Crystal; Symmetry; System; Functional; Remark; Result
indium adatom on rhodium (100); -; -; DFT (PBEsol); the same calculation in r2SCAN+rVV10 missed its lab check on barriers; ΔE_hop, easy direction 0.552 eV
rutile SnO₂; -; Co_{Sn} defect, charge +1, spin 1, about C2v symmetry, nucleus: Sn with 6 O at 2.04 to 2.13 Å, 3.58 Å from the atom with the most spin, mean of 2 alike; HSE06 hybrid DFT; "the ground state is unsure; the isotropic part lacks core polarization"; "smallest-magnitude principal value of the ¹¹⁹Sn hyperfine tensor -6.46 MHz; intermediate-magnitude principal value of the ¹¹⁹Sn hyperfine tensor -8.15 MHz; largest-magnitude principal value of the ¹¹⁹Sn hyperfine tensor -8.77 MHz"
α-cristobalite SiO₂(101) surface with 4.9 single silanol groups per nm²; -; "band of the O-H stretch of weakly hydrogen-bonded OH bonded to Si (the lower in wavenumber of 2 such; one mode per cell) at the reacting site before the step Sn-O-H* + HfCl4 → Sn-O-HfCl3* + HCl (earlier: SnCl4 binds at O-H and loses Cl as HCl, then H2O replaces the grafted group's Cl with OH, releasing HCl (three times)), cell area 1.6 nm²"; DFT (PBEsol); not checked against measurements; per-cell infrared absorption intensity for light polarized normal to the surface 14 km/mol
InGaZnO₄; P2/m; Hf_{In}–Li_{Zn}, Ga and Zn ordered in rows, charge +1, spin 1/2, on the In site with 6 O at a mean 2.19 Å, about C1 symmetry, nucleus: O with 2 Ga at 1.91 to 2.11 Å and 2 Zn at 1.98 to 2.02 Å, 2.67 Å from the atom with the most spin; r2SCAN on HSE06 geometries; in a test radical the isotropic part was over 25% off the all-electron value; "isotropic ¹⁷O hyperfine constant A_iso -5.19 MHz; electron–nuclear dipolar coupling constant T for ¹⁷O (A∥ = A_iso + 2T) -8.41 MHz"
monoclinic ZrO₂; P2₁/c; C_{O}–Si_{Zr}, charge -1, spin 1/2, on the O site with 4 Zr at a mean 2.21 Å, about C1 symmetry, nucleus: Zr with 6 O at 2.03 to 2.35 Å and 1 C at 2.35 Å, 2.35 Å from the atom with the most spin; r2SCAN on HSE06 geometries; this charge is never the stable one; "⁹¹Zr nuclear quadrupole coupling constant (NQCC) -35.1 MHz; site spin magnetisation (Voronoi-cell integration) 0.020 electrons"
Ge dangling bond backed by two Si and one Ge near the interface of SiO₂ on relaxed Si₀.₂₅Ge₀.₇₅(001); -; 0.9 Å into the Si0.25Ge0.75 from interface 1, total charge 0, reaction: Ge• + HF → Ge-F + H; r2SCAN meta-GGA; "one path at one site in one model; the released atom ends up bonded, not free; an end point may not be fully relaxed; not checked against measurements"; Ea (forward) 1.19 eV
diamond cubic Si; -; Ga_{Si}–Mnᵢ, charge +1, spin 5/2, about C3v symmetry, nucleus: Ga with 4 Si at 2.33 to 2.49 Å and 1 Mn at 2.47 Å, part of the defect, 2.47 Å from the atom with the most spin; HSE06 hybrid DFT; -; "site spin magnetisation (Voronoi-cell integration) 0.052 electrons; integrated s spin density inside the atomic PAW sphere -0.005 electrons; net p-electron spin within the atom's projector augmented-wave sphere 0.030 electrons; atomic d spin population ρd (PAW sphere) 0.010 electrons"
amorphous In-Ga oxide (In:Ga = 1:1); -; "Ga atom (bonded to 4 O; 2.40 Å from the defect) at interstitial H (charge -1; as a hydroxyl; nearest metals Ga at 2.4 Å, Ga at 2.6 Å, Ga at 2.6 Å, In at 2.7 Å and In at 3.4 Å)"; r2SCAN meta-GGA; "such values missed their lab check; a learned potential made the glass; metals trap two of the electrons, and in HSE06 such forms are almost never as stable as charge +1"; "⁷¹Ga quadrupolar coupling constant C_Q 12.3 MHz; ηQ 0.32"
AlP (space group F-43m) doped with C to 1.5×10²¹ cm⁻³ (6.25% substitution of P); -; neutral dopants arranged periodically, fixed undoped r2SCAN cell, without spin-orbit interaction; LAK on r2SCAN geometries; not checked against measurements; Fermi level position below the valence band maximum of the undoped host at the same hole concentration with a jellium background 0.205 eV
unsupported 8-cation-layer Hf₀.₅Zr₀.₅O₂ (210) slab cleaved from the antipolar Pbca phase; -; Miller indices referred to a 10.0 × 5.2 × 5.1 Å cell, alternating Hf and Zr planes, 3 H₂O adsorbed per 73 Å² cell on each surface; r2SCAN+rVV10; "not checked against measurements; sensitive to the arrangement of H"; "bond length averaged over cation layer 7 counting inward from the surface with the higher vacuum level E_vac 2.141 angstrom; bond length averaged over cation layer 8 counting inward from the surface with the higher vacuum level E_vac 2.096 angstrom"
reaction Ni(iPr-amd)2* → Ni(iPr-amd)* + iPr-amd* on Ni/Si-terminated NiSi(010) (axes b < a < c); -; iPr-amd: N,N'-diisopropylacetamidinate; optB88-vdW//rev-vdW-DF2; the same calculation in rev-vdW-DF2 missed its lab check; transition-state energy referenced to the vapour-phase reactant -3.52 eV
surface reaction SiH₃Cl(ads) → SiH₃(ads) + Cl(ads) on Co/Si-terminated CoSi(100) with 13.7 Si adatoms per nm²; -; surface cell area 1.17 nm²; r2SCAN+rVV10//rev-vdW-DF2; "the same calculation in rev-vdW-DF2 missed its lab check on clean surfaces' barriers; the slab's lower magnetic state isn't used"; "forward activation barrier from the adsorbed reactant 0.73 eV; Ea of the reverse step, with the products adsorbed apart as the reference 1.87 eV; transition-state energy referenced to the vapour-phase reactant 0.38 eV"
an O vacancy with added 2 F near the interface of orthorhombic HfO2(100) on amorphous SiO2; -; 0.7 Å into the orthorhombic HfO2 from interface 1; r2SCAN meta-GGA; "one site in one model; one charge is only metastable; includes a wider rearrangement of the stack; the same calculation in HSE06 missed its lab check"; (0/-1) charge transition level above the VBM of orthorhombic HfO₂ 5.71 eV
amorphous Ga-Zn oxide (Ga:Zn = 2:1); -; O atom (bonded to 2 Ga and 1 Zn at 1.85 to 1.91 Å), defect-free, quenched sample 6; HSE06 on r2SCAN geometries; "such values missed their lab check; a learned potential made the glass"; ¹⁷O C_Q 5.60 MHz
Sc-doped GaAs (F-43m, 6.9×10²⁰ cm⁻³, 3.12% of Ga sites substituted); -; neutral dopants arranged periodically, fixed undoped r2SCAN cell, without spin-orbit interaction; TASK on r2SCAN geometries; not checked against measurements; "centroid of the Sc d resonance in the conduction band with respect to the VBM 2.47 eV; energy above the valence band edge of the bottom of the conduction-band Sc d level 2.17 eV; E_max(Sc d level in CB) − Ev 2.91 eV; electron occupancy of the resonant Sc d level in the CB 0.0 %; percentage scandium character of the resonant Sc d level in the conduction band 52 %"
Mo(110), with half a layer of O in threefold hollows (2×1); -; "surface O atom (bonded to 3 Mo, and to W of the adsorbate; level with the adsorbate-free surface's top heavy atom; one of 2 alike) beside reacted WCl5 (split into Cl4W (on Mo and O) and Cl (on Mo)), coverage 0.89 per nm²"; r2SCAN ΔSCF on r2SCAN+rVV10 geometries; "its lab check passed, but had no case like this; other products may be lower"; O 1s core-level binding energy (CLBE, Fermi-level reference, aligned to one measured peak) 530.83 eV